Simulation summary

We ran HSE06@PBE on the tin mercury hafnium oxide SnHg$_3$Hf$_4$O$_{12}$ [#204] and found that its calculated smallest direct gap is 3.966 eV.
When 2H-SiC ((0001)-plane biaxial strain: +1%) is calculated with HSE06@PBE, the calculated smallest direct gap is 4.926 eV. Experiment gives unstrained SiC (3C, F-43m) a smallest direct gap of 5.8 eV (X5v-X1c critical point transition, assigned with band calculation, reflectivity).